Computed values

| Compound | Space group | System | Functional | Remark | Result |
|---|---|---|---|---|---|
| trigonal Y$_3$Sb$_2$Te | #164 | - | MACE-MPA-0 (machine-learned potential) | - | elastic constant C44 48.89 GPa; Poisson's ratio (Hill average) 0.256; longitudinal speed of sound in a polycrystal 4.149 km/s; transverse speed of sound in a polycrystal 2.377 km/s; elastic Debye temperature 253.3 K |
| rhombohedral MnCoF$_6$ | #148 | - | DFT (r2SCAN) | not the ground state | elastic constant C44 55.87 GPa; largest spin moment on one atom 2.667 μB; Poisson's ratio (Hill average) 0.113; longitudinal speed of sound in a polycrystal 4.491 km/s; transverse speed of sound in a polycrystal 2.967 km/s; elastic Debye temperature 424.3 K |
| tetragonal PtRu$_8$ | #139 | - | PET-OMat-S (machine-learned potential) | - | elastic constant C44 227.0 GPa; Poisson's ratio (Hill average) 0.250; longitudinal speed of sound in a polycrystal 6.235 km/s; transverse speed of sound in a polycrystal 3.601 km/s; elastic Debye temperature 493.9 K |
| tetragonal Nb$_4$Fe$_2$NiPtSn$_4$ | #82 | - | MACE-MPA-0 (machine-learned potential) | - | elastic constant C44 70.63 GPa; Poisson's ratio (Hill average) 0.324; longitudinal speed of sound in a polycrystal 5.421 km/s; transverse speed of sound in a polycrystal 2.766 km/s; elastic Debye temperature 350.1 K |
| rhombohedral In$_2$Al$_3$AsBi$_4$ | #160 | with the lattice vectors of In$_2$Al$_3$AsSb$_4$ | PET-MAD-S 1.6 (machine-learned potential) | - | elastic constant C44 19.46 GPa; Poisson's ratio (Hill average) 0.332; longitudinal speed of sound in a polycrystal 3.677 km/s; transverse speed of sound in a polycrystal 1.843 km/s; elastic Debye temperature 197.4 K |
| trigonal In$_2$CN$_2$O$_2$ | #164 | - | SevenNet-l3i5 (machine-learned potential) | - | elastic constant C44 18.63 GPa; Poisson's ratio (Hill average) 0.432; longitudinal speed of sound in a polycrystal 4.840 km/s; transverse speed of sound in a polycrystal 1.671 km/s; elastic Debye temperature 240.3 K |
| hexagonal CaPd$_3$Si$_2$ | #191 | - | SevenNet-l3i5 (machine-learned potential) | - | elastic constant C44 47.97 GPa; Poisson's ratio (Hill average) 0.332; longitudinal speed of sound in a polycrystal 5.278 km/s; transverse speed of sound in a polycrystal 2.647 km/s; elastic Debye temperature 341.7 K |
| trigonal Co$_2$In$_3$ | #164 | - | PET-OMat-S (machine-learned potential) | - | elastic constant C44 47.76 GPa; Poisson's ratio (Hill average) 0.291; longitudinal speed of sound in a polycrystal 4.322 km/s; transverse speed of sound in a polycrystal 2.348 km/s; elastic Debye temperature 297.9 K |